Simulation summary

At the DFT (r2SCAN) level, a Ta_Hf-Lu_Hf pair in baddeleyite-type hafnium oxide shows an E_bind (isolated defects minus complex) for Lu_Hf′ + Ta_Hf^{•} ⇌ (Lu_Hf-Ta_Hf)^{×} of 0.29 eV, an E_bind (isolated defects minus complex) for Lu_Hf′ + Ta_Hf^{×} ⇌ (Lu_Hf-Ta_Hf)′ of 0.08 eV and an E_bind (isolated defects minus complex) for Lu_Hf′ + Ta_Hf′ ⇌ (Lu_Hf-Ta_Hf)′′ of -0.13 eV.